Compound & Space group & Theory & Formation energy [eV per atom] \\
\hline
Zr$_2$O$_3$(NO$_3$)$_2$ & C2/m, no. 12 & r2SCAN+rVV10 & -1.80 \\